Calculated properties

Ca2IrRhGa (C2)
functional: r2SCAN meta-GGA
lattice parameter a: 9.763 Å
b-axis length: 5.709 Å
c-axis lattice parameter: 3.996 Å
crystal density: 7.272 g/cm^3
mean NN distance: 2.711 Å
mean nearest-neighbour (NN) distance of gallium for a coordination number of 4: 2.522 Å

strontium calcium gallium silicide SrCaGaSi (Amm2, orthorhombic), La replacing Ca, 1 of 7 replaced
functional: r2SCAN meta-GGA
lattice parameter a: 4.161 Å
b-axis length: 4.597 Å
c-axis lattice parameter: 11.48 Å
average distance from the impurity site to the 7 nearest atoms: 3.232 Å
volumetric strain based on volume per atom: 0.563 %

zirconium cobalt germanide Zr2CoGe2 (C2/m, monoclinic), Hf replacing Zr (15-fold site), 12.5% Hf-doped
functional: r2SCAN meta-GGA
lattice parameter a: 9.876 Å
b-axis length: 3.958 Å
c-axis lattice parameter: 9.631 Å
average distance from the impurity site to the 15 nearest atoms: 3.030 Å
volumetric strain based on volume per atom: -0.426 %

Ca3PtGa3Sn2 (P-62m)
functional: r2SCAN meta-GGA
lattice parameter a: 7.263 Å
c-axis lattice parameter: 4.430 Å
crystal density: 6.252 g/cm^3
mean NN distance: 2.845 Å
shortest interatomic contact: 2.743 Å